First-principles data

free-standing rutile (P42/mnm) TiO2(100) slab with 6 cation layers, at -2% biaxial strain, bare / PBEsol on r2SCAN+rVV10 geometries (remark: not checked against measurements; these methods wrongly put other TiO2 phases below rutile) / energy relative to the bulk rutile (P42/mnm) phase without strain: 247.2 meV per cation / energy of the equally strained crystal that it was cut from relative to the bulk rutile (P42/mnm) phase without strain: 18.4 meV per cation